First-principles data

Calculations on an isolated pair of neutral Ti and Xe atoms (lowest electronic state found, spin-unrestricted) with scalar-relativistic r²SCAN yield a net number of unpaired spins (0.25 Å apart) of 2, a net number of unpaired spins (0.4 Å apart) of 2, a net number of unpaired spins (0.45 Å apart) of 2, a net number of unpaired spins (0.5 Å apart) of 2, a net number of unpaired spins (0.6 Å apart) of 2 and a net number of unpaired spins (0.7 Å apart) of 2.
With scalar-relativistic r²SCAN, we obtain for the B–Te pair (neutral atoms, isolated) (lowest-energy spin-unrestricted solution found) a net number of unpaired spins (1.6 Å apart) of 1 and a net number of unpaired spins (1.8 Å apart) of 1.
With scalar-relativistic Hartree-Fock, we obtain for the Lu–Hf pair (neutral atoms, isolated) (lowest-energy spin-unrestricted solution found) (remark: unlike r2SCAN's) a net number of unpaired spins (1.6 Å apart) of 5, a net number of unpaired spins (1.8 Å apart) of 5, a net number of unpaired spins (2 Å apart) of 5 and a net number of unpaired spins (2.2 Å apart) of 5.
With scalar-relativistic r²SCAN, we obtain for the Pd–W pair (neutral atoms, isolated) (lowest-energy spin-unrestricted solution found) a net number of unpaired spins (0.9 Å apart) of 4, a net number of unpaired spins (1 Å apart) of 4, a net number of unpaired spins (1.1 Å apart) of 4, a net number of unpaired spins (1.2 Å apart) of 4, a net number of unpaired spins (1.3 Å apart) of 4 and a net number of unpaired spins (1.4 Å apart) of 2.
Calculations on the P–Re pair (neutral atoms, isolated) (lowest-energy spin-unrestricted solution found) with scalar-relativistic r²SCAN yield a net number of unpaired spins (1.2 Å apart) of 2 and a net number of unpaired spins (1.3 Å apart) of 2.
Calculations on the Rb–I pair (neutral atoms, isolated) (lowest-energy spin-unrestricted solution found) with scalar-relativistic PBE0 (remark: unlike r2SCAN's) yield a net number of unpaired spins (1.4 Å apart) of 0.00.
Calculations on the C–Ge pair (neutral atoms, isolated) (lowest-energy spin-unrestricted solution found) with scalar-relativistic r²SCAN yield a net number of unpaired spins (1.5 Å apart) of 2.
With scalar-relativistic MP2, we obtain for the S–Ru pair (neutral atoms, isolated) (lowest-energy spin-unrestricted solution found) (remark: unlike r2SCAN's) a net number of unpaired spins (1.2 Å apart) of 0.00 and a net number of unpaired spins (1.6 Å apart) of 0.00.